compound; space group; system; theory; remark; result
2H-WS2; P63/mmc; N on S's site next to N on S's site, 2H polytype, at the measured lattice, charge 0, Cs symmetry, local vibrational mode: the 5th highest of 8, shared by the defect's N and N; r²SCAN; -; harmonic isotopic shift on replacing both ¹⁴N atoms of the defect with ¹⁵N -18.3 1/cm
bixbyite In2O3; Ia-3, no. 206; tungsten–nitrogen complex (W_In–N_O), charge +2, C1 symmetry, local vibrational mode: the 2nd highest of 6, mostly of atoms other than the defect's N; r²SCAN; its lab check passed, but had no case like this; harmonic ¹⁴N → ¹⁵N isotope shift for the defect N atom -1.2 1/cm
molybdenite (MoS2); P63/mmc, no. 194; nitrogen–nitrogen complex (N_S–N_S), 2H polytype, at the measured lattice, charge 0, D3h symmetry, local vibrational mode: the 2nd highest of 4, 2-fold degenerate; r²SCAN; the structure may be metastable in r2SCAN; harmonic isotopic shift on replacing both ¹⁴N atoms of the defect with ¹⁵N -19.5 1/cm
2H-WSe2; P63/mmc; O on Se's site next to interstitial H, 2H polytype, at the measured lattice, charge +1, C3v symmetry, local vibrational mode: the 2nd highest of 4, a bend or wag of H across its bond to O, 2-fold degenerate; r²SCAN; -; "H→D isotope shift of the defect's harmonic vibrational frequency -191.2 1/cm; ν(H)/ν(D) (harmonic, H → D at the defect) 1.315; harmonic ¹⁶O → ¹⁸O isotope shift for the defect O atom -5.1 1/cm"